Simulation summary

Crystal & Space group & Method & Remark & Mixing enthalpy with respect to Pm Ti2Sn2S5Se3 and Pm Hf2Sn2S5Se3 [meV/atom] \\
\hline
HfTiSn2S5Se3 & #6 & DFT (LDA) & doubtful: it includes the strain energy of another functional's geometry & -1.441 \\